Computed values

TiO₂ rutile with mixed substitutional and interstitial Mg doping (1 Ti-site Mg and 1 Mg_i per 16 f.u.), lowest arrangement found, stress-free, space group Cm, the ideal rutile cell's axes a ≤ b | r2SCAN+rVV10 (remark: not checked against measurements; the rutile cell can't hold a distortion that may lower it) | lattice constant a 4.615 Å | lattice constant b 4.711 Å | lattice constant c 2.944 Å | volume per formula unit 31.99 Å³ | largest deviation of a cell angle from 90° 1.1 degrees
cubic RhAl (rhodium aluminide) [Pm3̄m, no. 221], freestanding 0.84-nm-thick (110)-oriented thin film, 4 atomic layers, 300 K, current along [1-10] | PBEsol on rescaled r2SCAN geometries (remark: not checked against measurements) | ballistic conductance per width (Fermi level shifted by -0.2 eV) 5.20 G₀/nm | ballistic conductance per width (Fermi level shifted by -0.1 eV) 4.92 G₀/nm | ballistic conductance per width (Fermi level shifted by +0.1 eV) 4.98 G₀/nm | ballistic conductance per width (Fermi level shifted by +0.2 eV) 5.72 G₀/nm
clean (100)-oriented TiN surface, Si atom (in C3H9Si; bonded to 3 C, and to N of the surface) of reacted SiMe3Cl (split into C3H9Si (on N and Ti) and Cl (on Ti)), coverage 0.86 per nm² | RPBE ΔSCF on r2SCAN+rVV10 geometries (remark: not checked against measurements; other products may be lower) | core-level Si 2p3/2 binding-energy shift (relative to Si bonded to 3 C and Cl in gaseous SiMe3Cl, after adding the adsorbate-free surface's work function) -2.67 eV
rutile-phase TiO₂ doped substitutionally with 1 Be in place of Ti and interstitially with 2 H per 8 formula units, lowest arrangement found, stress-free, space group P1, the ideal rutile cell's axes a ≤ b | DFT (LDA) (remark: not checked against measurements; the rutile cell is partly reconstructed) | lattice constant a 4.543 Å | lattice constant b 4.654 Å | lattice constant c 2.901 Å | volume per formula unit 30.66 Å³ | largest deviation of a cell angle from 90° 0.6 degrees
[GeF₃(OH)₂]⁻ + H₂O = [GeF₃(OH)₃]²⁻ + H⁺ (aqueous) | DLPNO-CCSD(T)/CBS//B3LYP-D4 plus ωB97M-V/SMD solvation with no outer waters and a literature proton hydration energy (remark: the same calculation in ωB97M-V/SMD missed its lab check; the method's mean absolute error on like measurements is 4.4 log units) | pKa at 25 °C 16.8
Co_1 on Mo(100) | DFT (PBEsol) (remark: functionals disagree on its spin) | energy change on exchange with a surface atom -0.037 eV
low-cristobalite SiO₂ (101) facet terminated by single silanols at 4.9/nm², N atom (in C6H17HfN2O; bonded to 2 C and Hf; one of 2 alike) of the adsorbed product of the step O-Hf(NEtMe)3* + H2O → O-Hf(NEtMe)2(OH)* + HNEtMe (earlier: Hf(NEtMe)4 binds at O-H and loses NEtMe as HNEtMe), coverage 0.61 per nm² | r2SCAN on r2SCAN+rVV10 geometries (remark: the product may have lower forms) | Bader charge of N (ground state) -1.28 e | Bader charge of N (with the core hole, counting its charge) -1.20 e | adsorbate's gain of Bader electrons with the core hole (which overstates the charge transfer) 0.11 | range of the initial-state N 1s shifts over the like atoms (highest less lowest) 0.22 eV
Si-alloyed polar Pca2₁ HfO₂ with Si on 6.25% of cation sites, stress-free, one quasi-random Hf30Si2O64 cell, uniform polarization reversal with oxygen crossing the cation planes, through Pbcm | r2SCAN+rVV10 | mean travel of the anions relative to the cations 0.813 Å | effective charge of an anion over its travel -2.05 e
the reaction AlCl2* → AlCl* + Cl* on Ni(111) | RPBE//rev-vdW-DF2 (remark: this method puts whole depositions too far uphill) | reaction energy (each species adsorbed separately) -0.11 eV
Ru(0001) with one hcp-bound O atom per four top-layer Ru atoms (2×2 periodicity), C atom (bonded to 3 H and Si; C-Si 1.89 Å; one of 2 alike) of intact adsorbed SiMe3(NHSiMe3), coverage 0.99 per nm² | r2SCAN on r2SCAN+rVV10 geometries | Bader charge of C (ground state) -0.72 e | Bader charge of C (with the core hole, counting its charge) -1.45 e | adsorbate's gain of Bader electrons with the core hole (which overstates the charge transfer) 0.36
β-silicon nitride, Hᵢ defect, charge 0, spin 1/2, about C3h symmetry, nucleus: Si with 4 N at 1.73 to 1.74 Å, 3.96 Å from the atom with the most spin, mean of 6 alike | r2SCAN on HSE06 geometries (remark: this charge is never the stable one) | net spin on the atom (in its Voronoi cell) 0.000 electrons
Σ3 (552)‖(112)[11̄0] asymmetric tilt grain boundary in CsCl-type NiAl | DFT (r2SCAN) (remark: not checked against measurements; a lower structure may exist) | grain boundary energy 0.836 J/m² | excess volume per area 0.33 Å
free-standing (110) slab of tetragonal (P42/nmc) HfO₂ with 6 cation layers, indexed on a 3.6 × 3.6 × 5.2 Å cell, with 1 NH3 taken up on each face per 26 Å² cell | PBEsol on r2SCAN+rVV10 geometries (remark: not checked against measurements; the film left that phase as it relaxed, and what it became depends on the search) | excess energy per surface area (mean of both faces, relative to the crystal and free NH3 at 0 K) 0.324 J/m² | energy relative to the bulk monoclinic (P21/c) phase and free NH3 at 0 K 222.5 meV per cation
β-gallium oxide [C2/m, no. 12], Li(Ga)-F(O) pair, in its lowest form at each charge | DD-r2SCAN (remark: not checked against measurements) | relaxation volume (charge +1, Fermi level at the valence band top) 2.9 Å³ | relaxation volume (charge +1, Fermi level at the conduction band bottom) 10.1 Å³
tetragonal CuAl₂ (copper dialuminide) [I4/mcm, no. 140], γ-line for a rigid shift of 1/2[11̄1] on the (121) plane, between atomic planes 1.17 Å apart | RPBE on r2SCAN geometries (remark: not checked against measurements) | unstable stacking fault energy (relaxed only along the normal) 872 mJ/m²
the aqueous cleavage of the Ta-O bond of TaO(OH)2-OTaO(OH)2 (a cluster model of Ta2O5) by HF with H3O⁺, 3 further explicit waters, etchant at 1 mol/L, its parts already together, a path on which the metal first binds the new group | r2SCAN-D4/SMD//B3LYP-D4 (remark: this method missed its lab check; the metal has fewer neighbors than in many solids, so may react far more easily than its film; the metal may hold too few waters; ωB97M-V's barriers on metals are below measured ones; forms with a further bridge, which can be much lower, were left out) | Gibbs energy barrier at 25 °C (largest rise from the reactants or any minimum reached first) 67.0 kJ/mol | log10 of the Eyring rate per bond in s⁻¹ (25 °C, 1 mol/L of preassociated etchant) 1.1